{"formula": "YLiMg2", "sg": "P4/mmm", "case": "superlattice period 2 + 2", "xc": "hybrid DFT (HSE06)", "theoretical band gap [eV]": 0.00}
{"formula": "Bi4Te2S", "sg": "R-3m", "xc": "r²SCAN+D3(BJ)", "lattice constant a [Å]": 4.342, "lattice constant c [Å]": 42.07, "density [g/cm³]": 8.145, "mean distance to the nearest neighbour [Å]": 3.025, "mean distance from Te to its 3 nearest neighbours [Å]": 3.049, "expt.": "a = 4.34, c = 40.83 Å (joseite B), density = 8.3 g/cm³ (joséite-B, measured on natural mineral)"}
{"formula": "Co4Fe", "sg": "I4/m", "xc": "TASK", "density of states within about 0.4 eV of the Fermi level [states/eV per atom]": 0.753, "spin polarisation near the Fermi level [%]": -70.54, "largest spin moment on one atom [μB]": 2.863}
{"formula": "ordered Hf0.5Zr0.5WSi", "sg": "Fmm2", "xc": "r²SCAN+SOC", "remark": "doubtful: it includes the strain energy of another functional's geometry", "energy of formation [eV per atom]": -0.44}
{"formula": "CdSSe2", "sg": "C2/m", "xc": "SevenNet-0 (machine-learned potential)", "bulk modulus [GPa]": 55}
{"formula": "ordered Sr0.5Ca0.5AgAs0.5P0.5", "sg": "P-3m1", "case": "superlattice period 2 + 2", "xc": "hybrid DFT (HSE06)", "theoretical band gap [eV]": 0.59}
{"formula": "Ni3Nb", "sg": "P6_3/mmc", "xc": "PBEsol+DMFT", "largest lasting moment of a d shell in the paramagnet [μB]": 0.086, "largest instantaneous moment of a d shell [μB]": 1.748, "mass enhancement of the quasiparticles": 1.263}
{"formula": "MgO", "sg": "Fm-3m", "xc": "PET-OMat-S (machine-learned potential)", "longitudinal speed of sound in a polycrystal [km/s]": 9.420, "transverse speed of sound in a polycrystal [km/s]": 5.794, "elastic Debye temperature [K]": 894.4, "expt.": "longitudinal speed of sound = 9.699 km/s (rock salt, 298 K, Hill average from single-crystal constants, ultrasonic pulse), transverse speed of sound = 6.01 km/s (periclase), Debye temperature = 946 K (limit as T approaches 0 K)"}
{"formula": "Ru2CaSiGe", "sg": "I4mm", "xc": "PBEsol+DMFT", "largest lasting moment of a d shell in the paramagnet [μB]": 0.050, "largest instantaneous moment of a d shell [μB]": 1.415, "mass enhancement of the quasiparticles": 1.115}
{"formula": "Ba2SrMgSe2S2", "sg": "Pm", "case": "1 + 1 superlattice", "xc": "DFT-PBEsol", "volume [Å³ per atom]": 28.4}
{"formula": "ordered ScAgCuIn0.5Ga0.5", "sg": "P-4m2", "case": "superlattice period 1 + 1", "xc": "PET-MAD-S 1.6 (machine-learned potential)", "energy of formation [eV per atom]": -0.31}
{"formula": "CoCaSi", "sg": "P4/nmm", "xc": "DFT-PBEsol", "density of states within about 0.4 eV of the Fermi level [states/eV per atom]": 0.634}
{"formula": "KRbTiCl5", "sg": "Pmm2", "case": "2 + 2 superlattice", "xc": "DFT-PBEsol", "energy of formation [eV per atom]": -1.87}
{"formula": "MnLi2Br4", "sg": "Cmmm", "xc": "PBEsol+DMFT", "largest lasting moment of a d shell in the paramagnet [μB]": 4.858, "largest instantaneous moment of a d shell [μB]": 4.872}
{"formula": "TiCu4GeSe6", "sg": "Cm", "xc": "DFT (r2SCAN)", "lattice constant a [Å]": 6.853, "lattice constant b [Å]": 11.66, "lattice constant c [Å]": 6.830, "density [g/cm³]": 5.436, "mean distance to the nearest neighbour [Å]": 2.389, "β of the conventional cell [°]": 108.2}
{"formula": "Cu3Au-type Ir3V", "xc": "DFT (LDA)", "remark": "doubtful: it includes the strain energy of another functional's geometry", "energy of formation [eV per atom]": -0.49}